First-principles data

We ran r2SCAN meta-GGA on cobalt platinum germanide (CoPt2Ge4) [C2/m] and found that its total DOS at the Fermi energy calculated with SOC is 0.23 per eV per atom.

When SrPdP [P213] is calculated with r2SCAN meta-GGA, the real relative permittivity (n² − k²) at 633 nm is 8.6 and the optical dielectric constant (imaginary part, 633 nm) is 13.

We ran r2SCAN meta-GGA on cerium ruthenium boride (CeRu2B2) [Fddd] and found that its Vzz at the Ru nucleus is 13.2 ×10²¹ V/m², its quadrupole asymmetry parameter for ruthenium is 0.45, its unsigned quadrupole coupling constant (QCC) of Ru is 147 MHz, its maximum ruthenium nuclear quadrupole resonance (NQR) frequency is 42.5 MHz, its Vzz at the B nucleus is -1.05 ×10²¹ V/m² and its quadrupole asymmetry parameter for boron is 0.78.

We ran r2SCAN meta-GGA on cobalt boride (Co3B) [Cmcm] and found that its absorptive part of the interband relative permittivity at 0.5 eV is 59, its absorptive part of the interband relative permittivity at 0.75 eV is 51, its absorptive part of the interband relative permittivity at 1 eV is 42, its absorptive part of the interband relative permittivity at 1.25 eV is 29, its absorptive part of the interband relative permittivity at 1.5 eV is 23 and its absorptive part of the interband relative permittivity at 2 eV is 20.

We ran r²SCAN+rVV10 on NH4NiWSe4 [P1] and found that its Vzz at the N nucleus is -0.40 ×10²¹ V/m², its quadrupole asymmetry parameter for nitrogen is 0.68, its unsigned quadrupole coupling constant (QCC) of N is 0.197 MHz, its maximum nitrogen nuclear quadrupole resonance (NQR) frequency is 0.181 MHz, its Vzz at the Ni nucleus is -14.2 ×10²¹ V/m² and its quadrupole asymmetry parameter for nickel is 0.23.

When strontium silver bismuth oxide (Sr2AgBiO6) [P2_1/c] is calculated with r2SCAN meta-GGA, the dNN(Ag–O) is 2.00 Å, the dNN(Bi–O) is 2.04 Å and the dNN(Sr–O) is 2.46 Å.

We ran HSE06 hybrid DFT on Mn6O7F5 [P1] and found that its highest Mn on-site moment magnitude within atom-centered spheres is 3.35 μ_B.

We ran r2SCAN meta-GGA on lanthanum rhodium arsenide (La2Rh5As2) [P4/mmm] and found that its real relative permittivity (n² − k²) at 633 nm is -4.5 and its optical dielectric constant (imaginary part, 633 nm) is 18.